First-principles data

According to r2SCAN+rVV10, RuO4 adsorbed on a full inhibitor layer of trimethoxy(propyl)silane (bound by Si(nPr)(OMe)3 → SiC6H15O3* + ½ H2; 1.9 per nm²) on clean ruthenium (0001) surface (slab cell with a surface area of 1.57 nm²) (remark: not checked against measurements) has an adsorption energy of the intact molecule, negative when bound of -4.01 eV.
At the ωB97M-V//ωB97X-D3(BJ) level, the gas-phase dissociation SiF(OEt)⁻ → Si(OEt)⁻ + F (remark: not checked against measurements; the ion is at best metastable) shows a ΔE of dissociation at 0 K of 6.12 eV.
At the transition-state theory with Eckart tunneling on ωB97M-V//ωB97X-D3(BJ) level, the gas-phase insertion reaction of SiF2 with BCl3 giving BCl2SiClF2 (remark: this method missed its lab check on rates; may be far slower at low pressure) shows a log₁₀ of the rate coefficient in cm³ molecule⁻¹ s⁻¹ at 100 °C in the high-pressure limit of -16.7, a log₁₀ of the rate coefficient in cm³ molecule⁻¹ s⁻¹ at 200 °C in the high-pressure limit of -16.1, a log₁₀ of the rate coefficient in cm³ molecule⁻¹ s⁻¹ at 300 °C in the high-pressure limit of -15.7 and a log₁₀ of the rate coefficient in cm³ molecule⁻¹ s⁻¹ at 400 °C in the high-pressure limit of -15.4.
According to LDA, rutile TiO2 with 2 Al_Ti and 1 V_O per 16-f.u. cell (lowest arrangement found, (001) film at +1% biaxial strain, space group Fmm2, the ideal rutile cell's axes a ≤ b) (remark: the same calculation in r2SCAN+rVV10 missed its lab check; the rutile cell can't hold a distortion that may lower it; functionals disagree on whether it's polar; the cell is polar, so this may be a frozen ferroelectric's response; r2SCAN+rVV10 missed a lab check of how strain shifts anatase's soft mode; undoped rutile TiO2 comes out much too soft) has a soft TO mode frequency for E ∥ a of 70 cm⁻¹, a soft-mode frequency along the b axis of 70 cm⁻¹, a soft-mode frequency ωs in the c direction of 33 cm⁻¹, a soft-mode fraction of the ionic dielectric tensor component ε_ion,aa of 0.55, a soft-mode fraction of the ionic dielectric constant along b of 0.55 and a proportion of the ionic dielectric response along c arising from the soft phonon of 0.90.
According to r2SCAN+rVV10, a free-standing (101) slab of polar orthorhombic (Pca21) ZrO2 with 8 cation layers (ε_biaxial = -1.5%, 1 OH⁻(ads) on P+ and 1 H⁺(ads) on P− per cell of area 36 Å², polar axis ∥ [001]) (remark: not checked against measurements) has an expansion (+) or contraction (−) of the 7–8 cation layer spacing relative to bulk (numbering starts at the face the polarization points toward) of -9.5 %.
According to r2SCAN+rVV10, the reaction N-H* + GaEt3 → N-GaEt2* + C2H6 (first ligand exchange) on β-Si3N4(0001) with 6.0 NH2 and 6.0 NH per nm² (1.50 nm² cell) has a d(H–C) at the TS (bond formed) of 1.43 angstrom, a d(Ga–N) at the TS (bond formed) of 2.01 angstrom, a transition-state interatomic distance of the N–H bond broken in the reaction of 1.34 angstrom, a transition-state interatomic distance of the Ga–C bond broken in the reaction of 2.26 angstrom and a lower bound on the TS imaginary frequency of 1458 cm⁻¹.
According to RPBE//rev-vdW-DF2, the decomposition of surface-bound CH2CH2OH to surface-bound CH2CHOH and hydrogen adatom on Mo(110) (remark: not checked against measurements) has a reaction energy relative to isolated adsorbed species, without coadsorbate interactions of -0.42 eV.
According to LAK on r2SCAN geometries, an O atom (bonded to 1 In, 1 Ga and 2 Zn; 3.76 Å from the defect) at an O vacancy holding one H (charge +1; as H on metal; the missing O was bonded to 1 Ga and 2 Zn; nearest metals Ga at 1.7 Å, Zn at 2.0 Å, Ga at 3.0 Å, Zn at 3.1 Å and Ga at 3.7 Å) in low-density a-InGaZnO4 (ρ = 5.53 g/cm³) (remark: such values missed their lab check; a learned potential made the glass) has a C_Q(¹⁷O) of 1.99 MHz.
According to r2SCAN+rVV10, a 6-atom Ir cluster on W(110) (lowest flat-lying form) has a minimum Ir-Ir interatomic distance in the cluster of 2.76 angstrom, a minimum distance to surface W atoms of 2.44 angstrom, a net Bader charge of the cluster of -4.74 e, a μ_spin(cluster), Hirshfeld of 0.0 μ_B and an E_adh (vs. isolated cluster at its as-adsorbed geometry, positive if bound) of 36.30 eV.
According to LC-ωPBE-D3(BJ)/SMD//B3LYP-D4, the ring opening of Si(OH)2O(SiH2O)2, a cluster model of strained SiO2, by HF2⁻ in aqueous solution at the Si–O bond of Si(OH)2-O (microsolvated by 3 extra waters, 1 mol/L etchant, associative route) (remark: this method missed its lab check) has a Gibbs energy change ΔG for forming the prereaction complex from the separated reactants at 25 °C of 18.2 kJ/mol, a ΔG of TS1 for Si-F bond formation at 25 °C with respect to the separate reactants of 48.9 kJ/mol, a ΔG(INT) vs. separated reactants (adduct, 25 °C) of 33.7 kJ/mol, a ΔG(TS2, Si–O cleavage + H transfer) vs. separated reactants at 25 °C of 40.8 kJ/mol and a G_rel of the product complex (25 °C, reference: infinitely separated reactants) of 2.3 kJ/mol.
According to PBEsol, the bcc-Mo(110)/NiAl(110) (CsCl structure) heterointerface (stacking from bottom to top, 15:9 coincidence cell, strain ≤ 1.3%, close-packed rows rotated by 23° from one crystal to the next) (remark: the same calculation in r2SCAN missed its lab check; an idealized interface) has a work of adhesion between lower Mo and upper NiAl of 3.73 J/m2.
According to rev-vdW-DF2//r2SCAN+rVV10, the reaction MoO2Cl2 → MoO2Cl* + Cl* at a full inhibitor layer of aniline (bound by aniline → C6H6N* + H*; 4.5 per nm²) on bare TiSi2(001) in the C54 phase (slab cell with a surface area of 1.57 nm²) (remark: not checked against measurements; from a constrained structure, not a true saddle; the slab has a lower form; the top may be a constrained point on the way into the layer) has an apparent barrier (transition state vs. separated reactants) of 0.58 eV.
According to r2SCAN ΔSCF on r2SCAN+rVV10 geometries, a C atom (bonded to 3 H and C) of intact adsorbed MeCHO on a-HfO2 functionalized with OH at 6.7 groups/nm² (surface coverage 0.84 nm⁻²) (remark: its lab check passed, but had no case like this; one small patch, and a learned potential made the glass; a bond of the surface opens) has an EB(C 1s) (adsorbate-free surface E_vac = 0, calibrated to one experimental line) of 289.58 eV.
According to r2SCAN, Si substituting for Cu at the (211) twin boundary in θ-CuAl2 (number of solute atoms per unit GB area = 1.36 nm⁻²) (remark: not checked against measurements; may include another fault beside the boundary) has a lowest segregation energy relative to the same kind of site in bulk CuAl2 (negative if bound) of -0.16 eV.
At the r2SCAN level, an O atom (bonded to 4 In; 3.70 Å from the defect) at interstitial H (charge +1; as a hydroxyl; nearest metals Zn at 2.4 Å, Zn at 2.5 Å, In at 2.5 Å, Zn at 2.5 Å and Ga at 2.6 Å) in amorphous In-Ga-Zn oxide (In:Ga:Zn = 5:1:6) (remark: not checked against measurements; a learned potential made the glass; without the cell's charged background, about 0.2 eV higher per unit of positive charge; with the core hole its sign may differ) shows an initial-state O 1s core-level shift (CLS) from the mean O binding energy in the defect-free film of 0.41 eV and an initial-state chemical shift of the O 1s XPS binding energy from the same atom's defect-free value of 0.12 eV.
At the ωB97X-D3(BJ) level, gaseous CuS⁻ (singlet, anion of: copper monosulfide) shows an E_ZPE of 0.027 eV and an ωe of 438 cm⁻¹.
At the PBEsol level, tetragonal (P42/nmc) HfO2 with Ti on 6.25% of the cation sites (clamped to the polar phase's (111) plane at +3% biaxial strain, in its own lowest orientation, one quasi-random Hf30Ti2O64 cell) (remark: the same calculation in r2SCAN+rVV10 missed its lab check; the tetragonal cell is distorted, and is tetragonal only on average) shows a one third of the trace of the static dielectric tensor at fixed strain of 38.9, a static κ normal to the film at fixed strain, fourfold axis about 55° off the film normal of 27.6, a lowest principal static dielectric constant at constant strain of 20.1, an intermediate principal low-frequency dielectric constant at constant strain, ionic plus electronic of 34.9 and a highest principal component of the static clamped-strain permittivity of 61.7.
At the ωB97M-V/SMD//B3LYP-D4 with no outer waters and a literature proton hydration energy level, the aqueous half-reaction [Ru(C3H2O4)(H2O)4]⁺ + e⁻ ⇌ [Ru(C3H2O4)(H2O)4] (ligand, in any protonation state: malonate) (remark: this method missed its lab check; the method's mean absolute error on like measurements is 0.49 V) shows a standard reduction potential vs. SHE of 0.45 V.
According to transition-state theory on optB88-vdW//r2SCAN+rVV10 (no better than guessing on published processes), the initial uptake of bis(tert-butylimido)bis(dimethylamido)molybdenum with no inhibitor on clean Mo(110) vs. methylated amorphous SiO2 as a proxy for SiOCH, with Si-CH3 and OH densities of 2.8 and 1.4 nm⁻² (precursor pressure of 10 Pa) (remark: r2SCAN+rVV10 missed its lab check on sticking probabilities; first steps on ideal surfaces, not a film's selectivity; one patch of a glass that a learned potential made; the slab may have a lower form; this approach missed its lab check on selectivity; uptake on Mo(110) may be too high) has a decadic logarithm of the uptake rate ratio r(Mo(110))/r(SiOCH) at 150 °C of 0.0, a decadic logarithm of the uptake rate ratio r(Mo(110))/r(SiOCH) at 250 °C of 0.0 and a decadic logarithm of the uptake rate ratio r(Mo(110))/r(SiOCH) at 350 °C of 0.0.
At the HSE06 level, the O_{i}–O_{i} center in alpha-Al2O3 (R-3c) (charge +1, spin 1/2, about C1 symmetry, nucleus: O with 1 O at 1.39 Å and 2 Al at 1.80 to 1.83 Å, part of the defect, 2.14 Å from the atom with the most spin) shows an atomic p spin population ρp (PAW sphere) of 0.049 electrons.
At the HISS level, oxygen vacancy in amorphous gallium–zinc oxide (Ga:Zn atomic ratio 1:2) (remark: a learned potential made the glass; not checked against measurements) shows a spread (σ) between samples of the ε(+2/0) level, each charge at its own most stable site of 0.24 eV.
According to r2SCAN-D4//ωB97X-D3(BJ), the gas-phase reaction e + Hf(SiCl3)Cl3 → SiCl3⁺ + HfCl3 + 2e (remark: not checked against measurements) has a thermodynamic threshold energy at 0 K of 10.56 eV.
According to transition-state theory on r2SCAN+rVV10, the reaction O-H* + Ru(EtCp)2 → O-Ru(EtCp)* + EtCpH (Ru(EtCp)2 = bis(ethylcyclopentadienyl)ruthenium) at a full inhibitor layer of (dimethylamino)trimethylsilane (bound by SiMe3(NMe2) + H* → SiC3H9* + C2H7N; 2.5 per nm²), less one molecule per cell, on disordered RuO2 layer on Ru(0001), with 3.8 OH per nm² (a model of ruthenium's native oxide) (1.57 nm² cell, gas at 10 Pa) (remark: not checked against measurements; an unconfirmed saddle; its electronic state is in doubt; one patch of a glass that a learned potential made; with estimated vibrations) has a log10 of the attempt frequency for reaction from the adsorbed state in s⁻¹ at 250 °C of 12.6 and a decadic logarithm of the rate coefficient in s⁻¹ for reaction out of the adsorbed state at 250 °C of -11.5.
According to r2SCAN on r2SCAN+rVV10 geometries, a surface Ir atom (bonded to 9 Ir, and to 2 C of the adsorbate; 1.0 Å below the adsorbate-free surface's top heavy atom) beside intact adsorbed pyrrole on Ir(111)-(2×2) with 0.25 ML of O in fcc sites (surface coverage 0.98 nm⁻²) (remark: a bond of the surface opens) has an atoms-in-molecules (AIM) charge on Ir in the ground state of 0.05 e and a Bader charge of Ir with the core hole (hole charge included) of -0.10 e.